Calculated properties

Task: estimate the transition-state theory on r²SCAN+rVV10 (no better than guessing on published processes) result for the initial uptake of bis(ethylcyclopentadienyl)ruthenium after the inhibitor acetylacetone (enol) (100 Pa; a full layer wherever it stays) on bare Co(0001) versus methylated amorphous SiO2 (a model of SiOCH), with 2.8 Si-CH3 and 1.4 OH per nm² (precursor at 10 Pa) (remark: this method missed its lab check on sticking probabilities; first steps on ideal surfaces, not a film's selectivity; one patch of a glass that a learned potential made; the slab may have a lower form; this approach missed its lab check on selectivity; uptake on Co(0001) may be too high; uptake on SiOCH may be too high).
Answer: log10 of the uptake rate ratio of Co(0001) to SiOCH at 250 °C -4.7 and log10 of the uptake rate ratio of Co(0001) to SiOCH at 350 °C -4.8